clean vicinal Si(001)-2×1 with rebonded SB steps, reaction BH3(g) → BH2* + H* (dissociative adsorption) at two neighbouring rebonded atoms at a step's foot (bare Si and bare Si), 4.73 nm² surface cell
functional: r²SCAN+rVV10
remark: this method missed its lab check on barriers; no saddle was found; the barrier from the intact adsorbed state is unknown; the steps were kept buckled, though a level form with spins is lower in some methods
activation barrier (from the start of the path): 0.00 eV

2×1-reconstructed Si(001), otherwise H-terminated, reaction Si2H6(g) → SiH3* + SiH3* (dissociative adsorption) at the two atoms of one dimer (bare Ge and bare Ge), 2.36 nm² surface cell
functional: RPBE//r²SCAN+rVV10
remark: r2SCAN+rVV10 missed its lab check on barriers
activation barrier (from the adsorbed state): 0.94 eV
transition-state energy (relative to the separated reactants): 1.11 eV
reverse barrier: 2.44 eV
overall barrier (largest rise from any state to a later one): 1.11 eV

pristine monoclinic HfO2(-111), ligand transfer O* + COF2 → O-COF* + F*, which hands F to a top Hf atom (originally bonded to 6 O), 1.31 nm² surface cell
functional: r²SCAN+rVV10
remark: not checked against measurements; no saddle was found; the barrier from the intact adsorbed state is unknown
activation barrier (from the start of the path): 0.00 eV

(101) surface of α-cristobalite SiO2 with a single-silanol density of 4.9 nm⁻², etch step (*O)2SiF2 + MeOH(g) → (*O)SiF2(OCH3) + *OH (MeOH breaking the Si-O back bond; once the site has reacted with 1 HF), 1.63 nm² surface cell
functional: r²SCAN+rVV10
remark: this method missed its lab check on barriers; a higher saddle may lie on the way
activation barrier (from the adsorbed state): 1.21 eV
transition-state energy (relative to the separated reactants): 0.40 eV
reverse barrier: 0.52 eV